formula & system & functional & remark & C_Q(¹⁷O) [MHz] & EFG tensor asymmetry \\
\hline
amorphous InGaZnO4 cooled from the melt at 270 K/ps & O atom (of a hydroxyl; neighbours Ga at 1.85 Å (which has 4 O), In at 2.21 Å (5 O); H at 0.967 Å; 0.97 Å from the defect) at interstitial H (charge +1; as a hydroxyl; nearest metals Ga at 2.5 Å, In at 2.7 Å, Zn at 3.0 Å, In at 3.2 Å and Ga at 3.6 Å) & LAK on r²SCAN geometries & such values missed their lab check; a learned potential made the glass; the sign means little, as η is near 1 & -7.04 & 0.93 \\